## amorphous TiO2 with 4.1 OH per nm², reaction Hf(NO3)4 → Hf(NO3)3* + NO3*, 1.46 nm² cell
HSE06-D3(BJ)//r²SCAN+rVV10 results
remark: not checked against measurements; one patch of a glass that a learned potential made
adsorbed-product state energy with respect to the isolated reactants (with annealing of the surface): -1.63 eV

## amorphous SiO_x (x = 1.5) in a supercell of composition Si44O66, reaction Si-Si + HF → Si-F + H-Si of one molecule with one Si-Si bond, lowest found in a search over such bonds
rev-vdW-DF2 on r²SCAN+rVV10 geometries results
remark: the same calculation in r2SCAN+rVV10 missed its lab check on reaction energies; the glass is a bond-switching model
ΔE_rxn (vs. free molecule + empty glass, negative = favourable): -1.65 eV